Calculated properties

compound, space group, functional, remark, energy relative to the wurtzite structure [meV/atom]
B3 ZnO, -, PBE+D3, doubtful: it includes the strain energy of another functional's geometry, 6.58
rock-salt InN, Fm3̄m, optB86b-vdW, doubtful: it includes the strain energy of another functional's geometry, 155.9
GaN, P6̄m2, WC, doubtful: it includes the strain energy of another functional's geometry, 925.5
AlN, P6̄m2, DFT (LDA), -, 787.5